First-principles data

Calculations on Cu<sub>2</sub>InAlO<sub>4</sub> (C2/m) (uniaxial [010] strain of +0.8%) with DFT-LDA yield an E<sub>strained</sub> − E<sub>unstrained</sub> of 0.340 meV/atom and a σ<sub>uniaxial</sub> (tensile > 0) of 1.416 GPa.
With DFT (PBEsol), we obtain for In<sub>4</sub>Al<sub>2</sub>B<sub>2</sub>Sb<sub>3</sub>As<sub>5</sub> (Amm2) (+3.38% [100]/[010] shear strain) an E<sub>strained</sub> − E<sub>unstrained</sub> of 1.787 meV/atom and a τ<sub>shear</sub> of 0.665 GPa.
With PET-MAD-S 1.6 (machine-learned potential), we obtain for HfZrTi2O8 (Cm) (+3.38% shear strain between [010] and [100]) an E<sub>strained</sub> − E<sub>unstrained</sub> of 1.378 meV/atom and a τ<sub>shear</sub> of 1.042 GPa.
With SevenNet-l3i5+D3(BJ) (machine-learned potential), we obtain for Bi2Sb2Se3Te3 (R3m) (-2% uniaxial strain along [1-100]) an E<sub>strained</sub> − E<sub>unstrained</sub> of 1.360 meV/atom and a σ<sub>uniaxial</sub> (tensile > 0) of -0.721 GPa.
Calculations on NaVS2 (C2/m) (+4.5% biaxial strain in the (001) plane) with MACE-MPA-0 (machine-learned potential) yield an E<sub>strained</sub> − E<sub>unstrained</sub> of 14.10 meV/atom and an average in-plane normal stress (+ tensile, − compressive) of 2.780 GPa.
With WC, we obtain for delafossite CuAlO<sub>2</sub> (R-3m) (+1.6% biaxial strain in (0001), no Poisson relaxation) an E<sub>strained</sub> − E<sub>unstrained</sub> of 5.713 meV/atom and an average in-plane normal stress (+ tensile, − compressive) of 5.639 GPa.
With Stillinger-Weber (force field), we obtain for wurtzite GaN (P6<sub>3</sub>mc) (+2.4% biaxial strain in (11-20), no Poisson relaxation) an E<sub>strained</sub> − E<sub>unstrained</sub> of 19.55 meV/atom and an average in-plane normal stress (+ tensile, − compressive) of 10.98 GPa.
Calculations on a 2D sheet of SbInSe<sub>2</sub>Te (+0.5% in-plane biaxial strain) with PBE+D3 yield an E<sub>strained</sub> − E<sub>unstrained</sub> of 0.409 meV/atom and an avg. in-plane σ<sub>2D</sub> (tension > 0) of 0.434 N/m.
With PET-OMat-S (machine-learned potential), we obtain for IrCu (P-6m2) (under biaxial strain of +0.75% in the (0001) plane) an E<sub>strained</sub> − E<sub>unstrained</sub> of 2.346 meV/atom and an average in-plane normal stress (+ tensile, − compressive) of 3.596 GPa.
With PET-OMat-S (machine-learned potential), we obtain for Sr<sub>2</sub>CuO<sub>4</sub> (I4/mmm) (uniaxial [001] strain of +1.5%) an E<sub>strained</sub> − E<sub>unstrained</sub> of 1.604 meV/atom and a σ<sub>uniaxial</sub> (tensile > 0) of 2.422 GPa.
Calculations on Cr<sub>3</sub>Ge (Pm-3n) (uniaxial [110] strain of -2%) with PET-OMAD-S (machine-learned potential) yield an E<sub>strained</sub> − E<sub>unstrained</sub> of 4.925 meV/atom and a σ<sub>uniaxial</sub> (tensile > 0) of -6.948 GPa.
With DFT (PBE), we obtain for In2GaAlO4 (P-31m) (-1.5% biaxial strain in the (0001) plane, other dimensions held) an E<sub>strained</sub> − E<sub>unstrained</sub> of 6.788 meV/atom and an average in-plane normal stress (+ tensile, − compressive) of -5.582 GPa.
With DFT (PBE), we obtain for wurtzite ZnO (under biaxial strain of +0.75% in the (0001) plane) an E<sub>strained</sub> − E<sub>unstrained</sub> of 0.806 meV/atom and an average in-plane normal stress (+ tensile, − compressive) of 1.525 GPa.
Calculations on Pb<sub>2</sub>SiGe<sub>3</sub> (P3m1) (under biaxial strain of +2% in the (0001) plane) with DFT (PBE) (remark: doubtful) yield an E<sub>strained</sub> − E<sub>unstrained</sub> of 5.584 meV/atom.
Calculations on CdHgZnTe<sub>3</sub> (P3m1) (under biaxial strain of -3.6% in the (0001) plane) with DFT (PBE) yield an E<sub>strained</sub> − E<sub>unstrained</sub> of 20.61 meV/atom and an average in-plane normal stress (+ tensile, − compressive) of -2.666 GPa.
Calculations on WMo<sub>2</sub>Si<sub>6</sub> (C222) (uniaxial [010] strain of -0.8%) with TPSS yield an E<sub>strained</sub> − E<sub>unstrained</sub> of 1.162 meV/atom and a σ<sub>uniaxial</sub> (tensile > 0) of -3.447 GPa.
With rigid-ion Morse (force field), we obtain for tetragonal BaTiO<sub>3</sub> (under biaxial strain of +2% in the (110) plane) (remark: doubtful) an E<sub>strained</sub> − E<sub>unstrained</sub> of 10.67 meV/atom and an average in-plane normal stress (+ tensile, − compressive) of 6.450 GPa.
With PET-OMAD-S (machine-learned potential), we obtain for Ge3Si3N8 (P3) (+3% biaxial strain in the (11-20) plane) an E<sub>strained</sub> − E<sub>unstrained</sub> of 23.85 meV/atom and an average in-plane normal stress (+ tensile, − compressive) of 10.88 GPa.
With DFT (PBEsol), we obtain for Cd<sub>3</sub>Mg<sub>4</sub>S<sub>4</sub>Se<sub>3</sub> (R3m) (under biaxial strain of -2.4% in the (11-20) plane) an E<sub>strained</sub> − E<sub>unstrained</sub> of 7.496 meV/atom and an average in-plane normal stress (+ tensile, − compressive) of -1.893 GPa.
With DFT-LDA, we obtain for ScRuGe (P-62m) (under biaxial strain of -1.2% in the (0001) plane) (remark: doubtful) an E<sub>strained</sub> − E<sub>unstrained</sub> of 3.351 meV/atom.
Calculations on Sr<sub>4</sub>Ti<sub>3</sub>O<sub>10</sub> (I4/mmm) (uniaxial [100] strain of -0.8%) with rigid-ion Morse (force field) yield an E<sub>strained</sub> − E<sub>unstrained</sub> of 0.410 meV/atom and a σ<sub>uniaxial</sub> (tensile > 0) of -1.288 GPa.
Calculations on ZrTiO<sub>4</sub> (Pmn2<sub>1</sub>) (under biaxial strain of -0.5% in the (001) plane) with rigid-ion Morse (force field) yield an E<sub>strained</sub> − E<sub>unstrained</sub> of 0.633 meV/atom and an average in-plane normal stress (+ tensile, − compressive) of -1.747 GPa.
With PET-OMat-S (machine-learned potential), we obtain for PrTiO<sub>3</sub> (R-3c) (under biaxial strain of -1% in the (0001) plane) an E<sub>strained</sub> − E<sub>unstrained</sub> of 2.380 meV/atom and an average in-plane normal stress (+ tensile, − compressive) of -3.018 GPa.
With PET-OMat-S+D3(BJ) (machine-learned potential), we obtain for ZrCl<sub>4</sub> (P2/c) (under biaxial strain of -2.4% in the (001) plane) an E<sub>strained</sub> − E<sub>unstrained</sub> of 2.241 meV/atom and an average in-plane normal stress (+ tensile, − compressive) of -0.584 GPa.
Calculations on AlIn<sub>3</sub>As<sub>4</sub> (P-43m) (+4.5% [110]/[001] shear strain) with DFT-LDA yield an E<sub>strained</sub> − E<sub>unstrained</sub> of 6.692 meV/atom and a τ<sub>shear</sub> of 1.794 GPa.
With DFT (PBE), we obtain for InSbPAs (Pmm2) (under biaxial strain of -0.75% in the (010) plane) an E<sub>strained</sub> − E<sub>unstrained</sub> of 0.457 meV/atom and an average in-plane normal stress (+ tensile, − compressive) of -0.429 GPa.
With SevenNet-l3i5 (machine-learned potential), we obtain for Pb<sub>2</sub>ZrTiO<sub>6</sub> (P4mm) (under biaxial strain of +2.4% in the (001) plane) an E<sub>strained</sub> − E<sub>unstrained</sub> of 5.286 meV/atom and an average in-plane normal stress (+ tensile, − compressive) of 2.840 GPa.
Calculations on Cr2WMoN4 (P3m1) (-3.6% biaxial strain in the (0001) plane, other dimensions held) with PET-OMat-S (machine-learned potential) yield an E<sub>strained</sub> − E<sub>unstrained</sub> of 57.50 meV/atom and an average in-plane normal stress (+ tensile, − compressive) of -30.46 GPa.
With GFN1-xTB (tight binding), we obtain for RuCo<sub>2</sub>NiSi<sub>8</sub> (P2/m) (under biaxial strain of -2.4% in the (100) plane) an E<sub>strained</sub> − E<sub>unstrained</sub> of 4.622 meV/atom and an average in-plane normal stress (+ tensile, − compressive) of -0.791 GPa.
Calculations on a 2D sheet of Mg<sub>4</sub>I<sub>5</sub>Br<sub>3</sub> (+3% in-plane biaxial strain) with DFT (PBEsol) yield an E<sub>strained</sub> − E<sub>unstrained</sub> of 9.528 meV/atom and an avg. in-plane σ<sub>2D</sub> (tension > 0) of 1.062 N/m.
Calculations on MgTaNbO6 (P-421m) (-0.8% uniaxial strain along [001]) with r2SCAN meta-GGA yield an E<sub>strained</sub> − E<sub>unstrained</sub> of 0.764 meV/atom and a σ<sub>uniaxial</sub> (tensile > 0) of -2.700 GPa.
Calculations on Na<sub>4</sub>IrO<sub>4</sub> (I4/m) (uniaxial [110] strain of -3.6%) with SevenNet-0 (machine-learned potential) yield an E<sub>strained</sub> − E<sub>unstrained</sub> of 1.677 meV/atom and a σ<sub>uniaxial</sub> (tensile > 0) of -1.326 GPa.